Simulation summary

hydrolytic cleavage of the silicon–oxygen bond of the SiO2 model compound Si(OH)3-OSi(OH)2F by H2O in an aqueous medium, 3 further explicit waters, in pure water, associative path / ωB97M-V/SMD//B3LYP-D4 (remark: this method missed its lab check; the change with temperature is unreliable) / effective activation Gibbs energy at 80 °C (maximum rise above the lowest preceding minimum, reactants included): 87.3 kJ mol⁻¹ / log10 of the Eyring rate constant per bond (s⁻¹) in pure water at 80 °C: -0.1 / effective activation Gibbs energy at 160 °C (maximum rise above the lowest preceding minimum, reactants included): 104.3 kJ mol⁻¹ / log10 of the Eyring rate constant per bond (s⁻¹) in pure water at 160 °C: 0.4
the aqueous cleavage of the Si-C bond of Si(OH)3-CH3 (a cluster model of a low-k organosilicate) by OH⁻, 6 further explicit waters, etchant at 1 mol/L, associative path / ωB97M-V/SMD//B3LYP-D4 (remark: this method missed its lab check; the change with temperature is unreliable; B3LYP-D4 and ωB97M-V disagree, so the saddle may be misplaced) / effective activation Gibbs energy at 80 °C (maximum rise above the lowest preceding minimum, reactants included): 138.6 kJ mol⁻¹ / log10(k_Eyring/s⁻¹) per bond at 80 °C with 1 mol/L etchant: -7.6
Ga-N bond breaking by HCl(aq) in GaN modeled as a GaCl2(H2O)-NHGa(OH)2(H2O) cluster, 3 further explicit waters, etchant at 1 mol/L, its parts already together, a path on which the metal first binds the new group / ωB97M-V/SMD//B3LYP-D4 (remark: this method missed its lab check; the change with temperature is unreliable; the metal has fewer neighbors than in many solids, so may react far more easily than its film; the metal may hold too few waters; ωB97M-V's barriers on metals are below measured ones; forms with a further bridge, which can be much lower, were left out) / effective activation Gibbs energy at 80 °C (maximum rise above the lowest preceding minimum, reactants included): 67.1 kJ mol⁻¹ / decadic logarithm of the Eyring–Polanyi rate per bond in s⁻¹ at 80 °C with the pre-formed etchant complex at 1 mol dm⁻³: 2.9
water-induced Ge–Ge bond scission in the Ge(GeH3)(OH)2-GeH3 cluster model of germanium in aqueous solution, 4 further explicit waters, in pure water, associative path / ωB97M-V/SMD//B3LYP-D4 (remark: this method missed its lab check; the change with temperature is unreliable; ωB97M-V's barriers for Ge and SiGe are far above those from measured etch rates) / effective activation Gibbs energy at 80 °C (maximum rise above the lowest preceding minimum, reactants included): 145.7 kJ mol⁻¹ / log10 of the Eyring rate constant per bond (s⁻¹) in pure water at 80 °C: -8.7 / effective activation Gibbs energy at 160 °C (maximum rise above the lowest preceding minimum, reactants included): 162.8 kJ mol⁻¹ / log10 of the Eyring rate constant per bond (s⁻¹) in pure water at 160 °C: -6.7
aqueous-phase hydrolysis of the Si-N linkage by H3O⁺ in the SiF3-NHCH3 cluster representing SiCN, 3 further explicit waters, etchant at 1 mol/L, associative path / ωB97M-V/SMD//B3LYP-D4 (remark: this method missed its lab check; the change with temperature is unreliable; probably too high, as the hydronium must stay beside the bond; ωB97M-V's Si-N barriers are far below those from measured etch rates) / Gibbs free energy barrier at 80 °C (largest rise from the reactants or any preceding minimum, including off-path minima): 64.8 kJ mol⁻¹ / log10(k_Eyring/s⁻¹) per bond at 80 °C with 1 mol/L etchant: 3.3 / Gibbs free energy barrier at 160 °C (largest rise from the reactants or any preceding minimum, including off-path minima): 69.7 kJ mol⁻¹ / log10(k_Eyring/s⁻¹) per bond at 160 °C with 1 mol/L etchant: 4.5
Ge–O bond-breaking reaction Ge(OH)F2-OSiH3 + F⁻ in water (SiGe oxide cluster model), 3 further explicit waters, etchant at 1 mol/L, associative path / ωB97M-V/SMD//B3LYP-D4 (remark: this method missed its lab check; the change with temperature is unreliable) / effective activation Gibbs energy at 80 °C (maximum rise above the lowest preceding minimum, reactants included): 32.5 kJ mol⁻¹ / log10(k_Eyring/s⁻¹) per bond at 80 °C with 1 mol/L etchant: 8.1
NH2O⁻-mediated Si–N bond breaking in the Si(NH2)3-N(SiH3)2 cluster model of silicon nitride in water, 3 further explicit waters, etchant at 1 mol/L, associative path / ωB97M-V/SMD//B3LYP-D4 (remark: this method missed its lab check; the change with temperature is unreliable; ωB97M-V's Si-N barriers are far below those from measured etch rates) / effective activation Gibbs energy at 80 °C (maximum rise above the lowest preceding minimum, reactants included): 67.8 kJ mol⁻¹ / log10(k_Eyring/s⁻¹) per bond at 80 °C with 1 mol/L etchant: 2.8
water attack on SiH(SiH3)F-H (a cluster analogue of silicon) with Si–H bond rupture in aqueous media, 3 further explicit waters, in pure water, associative path / ωB97M-V/SMD//B3LYP-D4 (remark: this method missed its lab check; the change with temperature is unreliable) / effective activation Gibbs energy at 80 °C (maximum rise above the lowest preceding minimum, reactants included): 80.9 kJ mol⁻¹ / log10 of the Eyring rate constant per bond (s⁻¹) in pure water at 80 °C: 0.9 / effective activation Gibbs energy at 160 °C (maximum rise above the lowest preceding minimum, reactants included): 92.7 kJ mol⁻¹ / log10 of the Eyring rate constant per bond (s⁻¹) in pure water at 160 °C: 1.8
the aqueous cleavage of the Si-N bond of SiF3-NHSi(OH)3 (a cluster model of silicon nitride) by F⁻, 3 further explicit waters, etchant at 1 mol/L, associative path / ωB97M-V/SMD//B3LYP-D4 (remark: this method missed its lab check; the change with temperature is unreliable; ωB97M-V's Si-N barriers are far below those from measured etch rates) / effective activation Gibbs energy at 80 °C (maximum rise above the lowest preceding minimum, reactants included): 53.9 kJ mol⁻¹ / log10(k_Eyring/s⁻¹) per bond at 80 °C with 1 mol/L etchant: 4.9
aqueous Si–N bond cleavage in SiF3-NHSi(OH)3 (Si3N4 cluster model) by H2O with the assistance of H3PO4, 3 further explicit waters, etchant at 1 mol/L, associative path / ωB97M-V/SMD//B3LYP-D4 (remark: this method missed its lab check; the change with temperature is unreliable; ωB97M-V's Si-N barriers are far below those from measured etch rates) / effective activation Gibbs energy at 80 °C (maximum rise above the lowest preceding minimum, reactants included): 63.7 kJ mol⁻¹ / log10(k_Eyring/s⁻¹) per bond at 80 °C with 1 mol/L etchant: 3.4 / effective activation Gibbs energy at 160 °C (maximum rise above the lowest preceding minimum, reactants included): 64.9 kJ mol⁻¹ / log10(k_Eyring/s⁻¹) per bond at 160 °C with 1 mol/L etchant: 5.1
the aqueous cleavage of the Ta-O bond of TaO(OH)2-OTaO(OH)2 (a cluster model of Ta2O5) by water, 4 further explicit waters, in pure water, hydrolysis / ωB97M-V/SMD//B3LYP-D4 (remark: this method missed its lab check; the change with temperature is unreliable; the metal has fewer neighbors than in many solids, so may react far more easily than its film; the metal may hold too few waters; ωB97M-V's barriers on metals are below measured ones; forms with a further bridge, which can be much lower, were left out) / effective activation Gibbs energy at 80 °C (maximum rise above the lowest preceding minimum, reactants included): 66.7 kJ mol⁻¹ / log10 of the Eyring rate constant per bond (s⁻¹) in pure water at 80 °C: 3.0 / effective activation Gibbs energy at 160 °C (maximum rise above the lowest preceding minimum, reactants included): 68.3 kJ mol⁻¹ / log10 of the Eyring rate constant per bond (s⁻¹) in pure water at 160 °C: 4.7
Hf–O bond cleavage by H3PO4 in the hafnium silicate cluster model HfF3-OSi(OH)3 in aqueous solution, 3 further explicit waters, etchant at 1 mol/L, a path on which the metal first binds the new group / ωB97M-V/SMD//B3LYP-D4 (remark: this method missed its lab check; the change with temperature is unreliable; the metal has fewer neighbors than in many solids, so may react far more easily than its film; the metal may hold too few waters; ωB97M-V's barriers on metals are below measured ones; forms with a further bridge, which can be much lower, were left out) / effective activation Gibbs energy at 80 °C (maximum rise above the lowest preceding minimum, reactants included): 36.8 kJ mol⁻¹ / log10(k_Eyring/s⁻¹) per bond at 80 °C with 1 mol/L etchant: 7.4 / effective activation Gibbs energy at 160 °C (maximum rise above the lowest preceding minimum, reactants included): 38.3 kJ mol⁻¹ / log10(k_Eyring/s⁻¹) per bond at 160 °C with 1 mol/L etchant: 8.3